{"compound": "Ti6Ge2Si", "space_group": "P31m", "system": "arsenic substitutional on silicon (As_Si), 1 of 6 replaced", "method": "r²SCAN", "density of states within about 0.4 eV of the Fermi level [states/eV per atom]": 0.607}
{"compound": "TiSn3S4Te4", "space_group": "C2/m", "system": "neutral tellurium-site vacancy (V_Te) (next to 2 Sn, 1 Te and 1 Ti), supercell of 36 atoms", "method": "GGA-PBEsol", "density of states within about 0.4 eV of the Fermi level [states/eV per atom]": 0.351}